compound; symmetry; system; theory; result
AlGa2B2P5; R3m, rhombohedral; -1% uniaxial strain along [0001]; r2SCAN meta-GGA; "a-axis lattice constant 3.611 Å; lattice constant c 44.32 Å; density 3.413 g/cm³; mean nearest-neighbour distance 2.131 Å; shortest bond length from Ga to its first coordination sphere 2.267 Å; maximum first-shell Ga–neighbour separation r_max 2.318 Å"
USbSe; P4/nmm, tetragonal; -; MACE-MPA-0 (machine-learned potential); E_f -0.79 eV per atom